Simulation summary

HSE06 gives MgCd3O4 [Cmmm] (Imma order) a density of 7.251 g/cm³, a mean distance to the nearest neighbour of 2.249 Å, a lattice constant a of 6.517 Å, a lattice constant b of 9.214 Å and a lattice constant c of 3.246 Å.

PBEsol gives trigonal Li2AgF3 [P-3m1, trigonal] (pressure: 1.5 GPa) (remark: doubtful) a hole mass (harmonic mean over directions) of 2.849 m_e.

r2SCAN gives rhombohedral Nb3Mo3SiGe [R3, rhombohedral] a bulk modulus of 223 GPa.

r2SCAN predicts that orthorhombic ordered W0.75Mo0.25O3 [Pmm2, orthorhombic] (under biaxial strain of +1% in the (010) plane) has an electron effective mass of 0.27 m_e.

PBEsol gives cubic Cu7Fe [Fm-3m, cubic] (remark: not the ground state) a bulk modulus of 163 GPa.

HSE06 predicts that LaY3Hf4O14 [R-3m] has a lattice constant a of 7.425 Å, a lattice constant c of 18.18 Å, a density of 7.710 g/cm³, a mean distance to the nearest neighbour of 2.116 Å, a shortest distance from Y to its first shell of neighbours of 2.240 Å and a longest distance from Y to its first shell of neighbours of 2.538 Å.

r2SCAN gives tetragonal Ti4IrAu [P4/mmm, tetragonal] a density of 9.924 g/cm³, a mean distance to the nearest neighbour of 2.748 Å, a lattice constant a of 3.039 Å, a lattice constant c of 10.52 Å and a mean distance from the Ir site to its 8 nearest neighbours of 2.686 Å.

r2SCAN predicts that orthorhombic SrTi2O4 [Cmcm, orthorhombic] has a volume of 11.4 Å³/atom.